Crystal & Symmetry & Case & Functional & Result \\
\hline
PbSnI$_6$ & - & 2D sheet, biaxially strained in plane by +1.2% & SevenNet-0 (machine-learned potential) & energy relative to the unstrained cell 0.762 meV/atom; mean in-plane stress, positive in tension 0.136 N/m \\
rhombohedral ordered Ga$_{1.5}$Al$_{0.5}$O$_3$ & R3 & +3% isotropic strain within the (0001) plane & GFN1-xTB (tight binding) & energy relative to the unstrained cell 16.50 meV/atom; mean in-plane stress, positive in tension 8.186 GPa \\
Ca2TiSiO6 & Fm-3m & +1.2% uniaxial strain along [001] & rigid-ion Morse (force field) & energy relative to the unstrained cell 0.718 meV/atom; uniaxial stress, positive in tension 1.834 GPa \\
PbTiS3 & R3m & +3% uniaxial strain along [11-20], other dimensions held & rev-vdW-DF2 & energy relative to the unstrained cell 5.110 meV/atom; uniaxial stress, positive in tension 2.570 GPa \\
orthorhombic Ba$_2$TiSnO$_6$ & Pmm2 & +1% biaxial strain in (010), no Poisson relaxation & DFT-PBE & energy relative to the unstrained cell 2.158 meV/atom; mean in-plane stress, positive in tension 2.696 GPa \\
Janus SnSSe & - & -1% isotropic strain within the (0001) plane & PBE+D3(BJ) & energy relative to the unstrained cell 2.049 meV/atom; mean in-plane stress, positive in tension -1.357 GPa \\
LaTa3O9 & C2/m & -1% uniaxial strain along [010] & DFT-PBEsol & energy relative to the unstrained cell 1.014 meV/atom; uniaxial stress, positive in tension -2.104 GPa \\
bcc Ta & - & ε_[110] = +1.6%, uniaxial & SevenNet-l3i5 (machine-learned potential) & energy relative to the unstrained cell 0.720 meV/atom; uniaxial stress, positive in tension 0.754 GPa \\